compound; system; method; remark; average nearest-neighbor distance at the 3-coordinate Si site [Å]
AlB2-type yttrium disilicide; on the lattice of YGa2; DFT (PBEsol); doubtful; 2.402